Calculated properties

monoclinic Ca3NbO6 [No. 14] by r²SCAN => site-resolved magnetic moment (Nb) -0.03 Bohr magnetons
cubic Ga8Rh4Sc3 [No. 225] by r²SCAN => CIE L* 74, redness (a*) -3, CIELAB b* 4, C* (CIELAB color) 5
rhombohedral Ca2Pt3Si [No. 166] by r²SCAN => unscreened Drude plasma frequency ħω_p 4.95 eV, minimum unscreened plasma energy over polarizations 4.03 eV, lowest plasmon energy ħω_pl 12.89 eV, −Re(ε)/Im(ε) at a wavelength of 633 nm 0.54, solar absorptance at zero transmittance 35 %, VLT (10 nm film) 30 %
tetragonal Cu10Fe4S20Sn5Zn [No. 121] by r²SCAN => elastic constant C11 101 GPa, elastic constant C12 68.9 GPa, elastic constant C13 62.7 GPa, elastic constant C33 98.8 GPa, elastic constant C44 40.6 GPa, elastic constant C66 46.6 GPa
monoclinic potassium pentafluoromanganate(III) [No. 15] by HSE06 => largest unsigned sphere-projected magnetic moment among manganese sites 3.29 Bohr magnetons
orthorhombic AgSe4SnTe [No. 74] by r²SCAN+rVV10 => intensity reflection coefficient at 450 nm 48 %, intensity reflection coefficient at 550 nm 45 %, intensity reflection coefficient at 633 nm 43 %, intensity reflection coefficient at 650 nm 43 %
GaZr5S8 [C2/m] by r²SCAN => electronic density of states at the Fermi level N(EF) 0.55 per eV per atom
orthorhombic La3Mg4Si4 [No. 71] by r²SCAN => mean atoms-in-molecules (AIM) charge on La 1.29 e, mean atoms-in-molecules (AIM) charge on Mg 1.35 e, mean atoms-in-molecules (AIM) charge on Si -2.32 e
tetragonal InMg4Pt5 [No. 123] by r²SCAN => Pt 5d partial density of states at the Fermi level per eV per Pt atom 0.18, In 5s partial density of states at the Fermi level per eV per In atom 0.038, In 5p partial density of states at the Fermi level per eV per In atom 0.29
tetragonal ordered Zr0.8Ti0.2Ru [No. 123] by r²SCAN => Zr 4d partial density of states at the Fermi level per eV per Zr atom 0.24, Ti 3d partial density of states at the Fermi level per eV per Ti atom 0.32, Ru 4d partial density of states at the Fermi level per eV per Ru atom 0.17
triclinic C16H10O2S [No. 2] by r²SCAN+rVV10 => C 2p electron count per atom (filled states) 2.8, C 2p-band center vs. VBM (occupied states) -4.79 eV, H 1s electron count per atom (filled states) 0.7, H 1s-band center vs. VBM (occupied states) -5.64 eV, O 2p electron count per atom (filled states) 4.6, O 2p-band center vs. VBM (occupied states) -3.39 eV
Ba3Mg4Ga4 [Immm] by r²SCAN => Ba 5d partial density of states at the Fermi level per eV per Ba atom 0.77, Ga 4s partial density of states at the Fermi level per eV per Ga atom 0.016, Ga 4p partial density of states at the Fermi level per eV per Ga atom 1.20